[PBEsol ΔSCF on r2SCAN geometries] amorphous SiO2 between TiN(001) electrodes with 1.7 more O per nm², O atom (bonded to 2 Si at 1.62 to 1.71 Å with an angle of 96°; 2.5 Å from the defect's centre; 3.8 Å into the amorphous SiO2 from the electrode's outer plane) at interstitial H (2.0 Å into the amorphous SiO2 from the electrode's outer plane) in a stack (remark: atoms' shifts narrowly missed their lab check; one small model of the interface; the shift's zero is unsure by a few tenths of an eV): core-level O 1s binding-energy shift (relative to the mean line 3 to 5.5 Å from the metal in the amorphous SiO2 without the defect) = -1.19 eV, initial-state part of the O 1s shift (relative to the mean line 3 to 5.5 Å from the metal in the amorphous SiO2 without the defect) = -0.90 eV, final-state (screening) part of the O 1s shift (relative to the mean line 3 to 5.5 Å from the metal in the amorphous SiO2 without the defect) = -0.29 eV
[ωB97M-V//ωB97X-D3(BJ)] appearance of H⁺ from gaseous SiHBrI under electron impact (co-products: SiBrI + 2 e⁻) (remark: not checked against measurements): thermochemical threshold energy at 0 K = 15.40 eV
[PBEsol ΔSCF on r2SCAN geometries] alpha-quartz SiO2, interstitial silicon, charge +4, atom: O with 3 Si at 1.73 to 1.80 Å, 1.8 Å from the defect (remark: such values missed their lab check; an unsure alignment): core-level O 1s binding-energy shift (relative to the perfect crystal) = 5.27 eV
[HSE06 hybrid DFT] diamond cubic Si, manganese interstitial, most favourable atomic arrangement for each defect charge: relaxation volume (charge 0) = 3.5 Å³, slope of the formation energy with tensile biaxial strain in the (001) plane (charge 0) = -27 meV/%, slope of the formation energy with tensile strain under uniaxial stress along [110] (charge 0, minimum over orientations) = -20 meV/%, slope of the formation energy with tensile strain under uniaxial stress along [110] (charge 0, maximum over orientations) = -6 meV/%